In-Ga-Zn oxide (amorphous, 3:2:1 metal atomic ratio), O atom (bonded to 3 In and 1 Zn; 2.83 Å from the defect) at interstitial H (charge -1; as a hydroxyl; nearest metals Ga at 2.3 Å, In at 2.5 Å, Ga at 2.5 Å, In at 2.6 Å and In at 2.9 Å)
functional: HSE06 on r2SCAN geometries
remark: such values missed their lab check; a learned potential made the glass; metals trap two of the electrons, and in HSE06 such forms are almost never as stable as charge +1; includes a lasting rearrangement of the glass; the sign means little, as η is near 1
¹⁷O quadrupole coupling C_Q (eQV_zz/h): -1.47 MHz

otherwise H-terminated Si(110), reaction SiH4(g) → SiH3* + H* (dissociative adsorption) at two top atoms that face each other across a trough (bare Si and bare Si), cell cross-section 1.25 nm² parallel to the surface
functional: r2SCAN+rVV10
remark: this method missed its lab check on barriers; a barrierless path may exist
activation barrier relative to the adsorbed state: 0.15 eV
transition state energy with respect to the isolated reactants: -0.02 eV
reverse activation barrier Ea(rev): 2.33 eV
overall barrier height, largest energy difference between any state and a later, higher one: 0.15 eV

initially clean TiN(100) surface with O added to a coverage of 8.4 × 10¹⁴ cm⁻², recoil ejection of Ti from the surface, 0 K, 0.71 nm² cell, one trajectory: Ti kicked outward along the normal with 19.31 eV, 1 Ti-N and 4 Ti-O bonds to the surface, 0.25 Å below the topmost atom
functional: r2SCAN molecular dynamics
spin moment inside the atomic spheres of the titanium at 62.88 fs: 2.17 μ_B
spin moment inside the atomic spheres of the titanium at 79.63 fs: 2.30 μ_B
spin moment inside the atomic spheres of the titanium at 96.47 fs: 2.32 μ_B
spin moment inside the atomic spheres of the titanium at 116.12 fs: 2.39 μ_B

amorphous indium-zinc oxide (1:1 In:Zn), O atom (bonded to 2 In and 2 Zn; 3.41 Å from the defect) at an O vacancy holding one H (charge +1; as H on metal; the missing O was bonded to 1 In and 2 Zn; nearest metals Zn at 1.7 Å, Zn at 1.9 Å, In at 2.2 Å, Zn at 3.3 Å and Zn at 3.5 Å)
functional: HSE06 on r2SCAN geometries
remark: such values missed their lab check; a learned potential made the glass
¹⁷O quadrupole coupling C_Q (eQV_zz/h): 2.40 MHz